{"formula": "ordered WSe1.75Te0.25", "sg": "Pm", "case": "neutral Te antisite on the Se site (Te_{Se}) (site 7 of 7), 24-atom host supercell, chemical potentials taken from the elemental phases", "xc": "rSCAN", "remark": "doubtful: it includes the strain energy of another functional's geometry", "defect formation energy [eV]": 1.07}